Calculated properties

scalar-relativistic MP2 gives the isolated neutral P–P diatomic system (lowest state found, E(AB) − E(A) − E(B)) (remark: not checked against measurements) an interaction energy (0.125 Å apart) of 11337.8 eV, an interaction energy (0.15 Å apart) of 8304.2 eV, an interaction energy (0.2 Å apart) of 4821.0 eV, an interaction energy (0.25 Å apart) of 3030.0 eV, an interaction energy (0.3 Å apart) of 2042.3 eV and an interaction energy (0.35 Å apart) of 1466.0 eV.